Computed values

crystal; symmetry; functional; bulk modulus K [GPa]
ZnBeIBr3; P1, #1; rVV10; 12